tetragonal BaLaNi2O5 (space group P4/mmm) by PBE+U -> average volume per atom 14 Å^3/atom
tetragonal CdZnSn2Sb4 (space group I-4), -3% axial strain in the [100] direction by DFT (PBE) -> average volume per atom 34 Å^3/atom
orthorhombic V2WMoTe8 (space group Pmm2), under biaxial strain of +1.5% in the (010) plane by rev-vdW-DF2 (remark: doubtful) -> density of states N(E) averaged over approximately E_F ± 0.4 eV 0.536 states/eV per atom, elastic strain energy 4.626 meV/atom
rhombohedral Cd2Zn3S4Se (space group R3m) by PET-OMAD-S (machine-learned potential) -> Hill shear modulus 24.25 GPa, VRH Young's modulus 64.71 GPa, C11 96.67 GPa, C12 49.94 GPa, C13 42.74 GPa, C33 124.0 GPa
cubic KSrHfBiO6 (space group F-43m), under biaxial strain of +2.25% in the (001) plane by PET-OMAD-S (machine-learned potential) -> elastic strain energy 13.90 meV/atom, half-trace of the in-plane stress tensor (compression negative) 6.740 GPa
hexagonal La3Ag (space group P6_3/mmc) by DFT (PBEsol) -> average volume per atom 29 Å^3/atom
cubic Ti4CoIr3Sb4 (space group P-43m) by DFT (PBEsol) -> wavenumber of the lowest-lying optical phonon at the Brillouin zone centre (negative if imaginary) 97.45 1/cm, optical anisotropy Δn (n_e − n_o) 0.000
YCl (yttrium monochloride), ultrathin sheet by PBEsol+SOC -> density of states N(E) averaged over approximately E_F ± 0.2 eV 1.568 states/eV per atom
monoclinic B12GeC2 (space group Cm), +1.2% axial strain in the [001] direction by GLLB-SC -> theoretical bandgap energy 3.3 eV
rhombohedral Ga7P4As3 (space group R3) by DFT (PBEsol) -> B_0 78 GPa
orthorhombic Ti2TaMo3 (space group Cmmm), under biaxial strain of +1% in the (001) plane by PET-OMAD-S (machine-learned potential) -> average volume per atom 16 Å^3/atom
HgMnS2 (space group P3m1) by DFT (PBE) (remark: not the ground state) -> wavenumber of the lowest-lying optical phonon at the Brillouin zone centre (negative if imaginary) 36.22 1/cm